Crystal & Functional & Remark & Site-to-site standard deviation of the lowest barrier for splitting H2 into one metal-bonded hydrogen and a hydroxyl group in a single hop (sites beside voids, charge 0) [eV] & SD of the minimum one-step H2 hopping barrier across sites bordering voids (charge state 0) [eV] \\
\hline
an interstitial H2 molecule in amorphous InGaZnO4 of low density (5.24 g/cm³) & HSE06 (relaxed in HSE06) & a learned potential made the glass; not checked against measurements & 0.22 & 0.55 \\